Calculated properties

GaO6TeY (P-31c, No. 163) was studied in r2SCAN, where its bulk modulus equals 161 GPa.

AlGd3S6 (Cmc21, No. 36) was studied in r2SCAN, where its bulk modulus equals 68 GPa.

GeN2Zr4 (Cmcm, No. 63) was studied in r2SCAN, where its bulk modulus equals 182 GPa.

Within r²SCAN+rVV10, In3AsS2 (Immm) is found to have a bulk modulus of 71 GPa.